DFT results

MAX-phase V<sub>2</sub>GaC by DFT-r2SCAN => elongation at peak tensile stress 20 %, theoretical tensile strength along c 33.4 GPa
Fe4Rh3Ir9 (P4/mmm) by DFT-r2SCAN => elongation at peak tensile stress 8 %, [100] ideal tensile strength 20.4 GPa